compound; space group; case; method; result
YZrSb₂; C2/m; -; hybrid DFT (HSE06); average DOS within approximately ±0.4 eV of the Fermi level 0.415 states/eV per atom
ordered BaSrZn₀.₅Cd₀.₅; Amm2; -; r2SCAN+SOC; "average DOS within approximately ±0.4 eV of the Fermi level 0.896 states/eV per atom; E_mix (ref. Ba₄ZnCd and Sr₄ZnCd, both Cmmm) 2.566 meV atom⁻¹"
CaAgAuIn; F4̄3m; -; DFT (r2SCAN); "average DOS within approximately ±0.4 eV of the Fermi level 0.374 states/eV per atom; highest phonon frequency at q = 0 for the cell used in the calculation 199.8 cm⁻¹; E_mix (ref. CaAg₂In and CaAu₂In, both Fm3̄m) -9.184 meV atom⁻¹"
YZrB4; P6/mmm; 2 + 2 superlattice; r2SCAN+rVV10; average DOS within approximately ±0.4 eV of the Fermi level 0.212 states/eV per atom
BaAg3Pb; Fmm2; -; optB86b-vdW; average DOS within approximately ±0.4 eV of the Fermi level 0.472 states/eV per atom
YZrAs; I4/mmm; -; HSE12; average DOS within approximately ±0.4 eV of the Fermi level 0.665 states/eV per atom
PtPdTe₃Se; Cm; -; r2SCAN+D3(BJ); average DOS within approximately ±0.4 eV of the Fermi level 0.415 states/eV per atom
Hf₃Sn; Pm3̄n; -; HSEsol; average DOS within approximately ±0.4 eV of the Fermi level 0.892 states/eV per atom